| compound | symmetry | case | theory | hole mass (harmonic mean over directions) [m_e] |
|---|---|---|---|---|
| ordered In$_{0.75}$Al$_{0.25}$N | Pm | biaxially strained by -1.5% in the (100) plane | PBE+D3 | 0.210 |
| Al$_5$As$_2$InSb$_4$ | P3m1 | - | r2SCAN | 0.188 |